Simulation summary

With DFT (PBE), we obtain for the (100) surface plane of ScNbO₄ (scandium niobium oxide) (space group Pmn2₁) (thickness t = 8.5 Å) (remark: doubtful: it includes the strain energy of another functional's geometry) a specific surface energy of 0.9 J/m^2.